CaAuZn₂, thin film exposing the (010) face, about 10 Å thick (on the ordered crystal's own axes)
functional: WC
mean density of states in a window of roughly ±0.2 eV centred on EF: 0.531 states/eV per atom

orthorhombic TaCuGe(001) surface (Pnma), 7.4 Å film
functional: r²SCAN
mean density of states in a window of roughly ±0.2 eV centred on EF: 0.485 states/eV per atom